| Formula | Symmetry | Theory | Result |
|---|---|---|---|
| RbK2CeCl6 | P21/c | r²SCAN+U | ⟨V_Bader⟩(Rb) 28.5 Å3; ⟨V_Bader⟩(K) 22.6 Å3; ⟨V_Bader⟩(Ce) 20.0 Å3; ⟨V_Bader⟩(Cl) 38.2 Å3 |
| Zr3Pd2PtAl3 | P-62m | r2SCAN meta-GGA | bulk modulus B 152 GPa |
| Pd5Sb2Se2 | C2/m | r2SCAN meta-GGA | heat of formation -0.31 eV atom⁻¹ |
| CsYCrCl6 | C2 | r²SCAN+U+rVV10 | ⟨V_Bader⟩(Cs) 39.0 Å3; ⟨V_Bader⟩(Y) 14.0 Å3; ⟨V_Bader⟩(Cr) 11.8 Å3; ⟨V_Bader⟩(Cl) 33.5 Å3 |
| CuGeON | Pmc21 | r2SCAN meta-GGA | B/G ratio 1.65; vl 5.22 km s⁻¹; transverse sound velocity 3.02 km s⁻¹; average sound velocity 3.36 km s⁻¹; Debye temperature (ΘD) 423 K; minimum lattice contribution to the thermal conductivity 1.1 W/(m·K) |
| NaAgInF6 | P42nm | r2SCAN meta-GGA | atomic volume 14.3 Å³ per atom |
| Li2YBiS4 | P2/m | r2SCAN meta-GGA | electron occupation of the 4d subshell per yttrium atom 1.8; electron occupation of the 6s subshell per bismuth atom 2.0; normalized first moment of the occupied Bi 6s projected density of states about the VBM -9.72 eV; electron occupation of the 6p subshell per bismuth atom 2.1; electron occupation of the 3p subshell per sulfur atom 4.9; normalized first moment of the occupied S 3p projected density of states about the VBM -2.19 eV |
| YCuSnS3 | Cmcm | r2SCAN meta-GGA | electron band mass 0.63 m0 |
| Cs3BaNi2F9 | P-3m1 | r²SCAN+U | atomic volume 17.5 Å³ per atom |
| K2Pd3Se4 | Fddd | r²SCAN+rVV10 | E_above_hull 0.0 meV per atom; energy of cohesion 3.67 eV atom⁻¹; crystal density 5.30 g/cm³ |
| HgCdTe2 | Pbcn | r²SCAN+rVV10 | mean Bader effective charge QB of Hg 0.15 e; mean Bader effective charge QB of Cd 0.57 e; mean Bader effective charge QB of Te -0.36 e |
| LiBa3TcO6 | C2/c | r2SCAN meta-GGA | E_above_hull 4 meV per atom; energy of cohesion 5.32 eV atom⁻¹; crystal density 5.93 g/cm³ |
| Na3BiPu2S6 | C2/m | r2SCAN meta-GGA | density of states effective mass for electrons 11 m0; 300 K effective density of conduction-band states NC 8.9e+20 cm⁻³; separation between the lowest conduction band and the next one of the same spin 0.00 eV; density of states effective mass of holes 21 m0; effective density of states for holes at T = 300 K 2.5e+21 cm⁻³; energy separation to the next valence band of the same spin 0.00 eV |
| Zr4Ir3 | R-3m | r2SCAN meta-GGA | interband imaginary permittivity ε″ at 0.5 eV 33; interband imaginary permittivity ε″ at 0.75 eV 29; interband imaginary permittivity ε″ at 1 eV 26; interband imaginary permittivity ε″ at 1.25 eV 22; interband imaginary permittivity ε″ at 1.5 eV 24; interband imaginary permittivity ε″ at 2 eV 19 |
| MoRh6Pt | P4/mmm | r2SCAN meta-GGA | small-sphere absorption in water over the 400–700 nm range 6.9 μm²/μm³; small-sphere absorption in water over the 700–1350 nm range 2.0 μm²/μm³ |
| RbV2SbO8 | Pnma | r²SCAN with spin–orbit coupling | spin splitting of the valence band 0.00 meV; α (VB spin splitting) 0.00 eV Å; spin-orbit-induced spin splitting in the conduction band 0.00 meV; k-linear conduction-band spin-splitting coefficient 0.00 eV Å |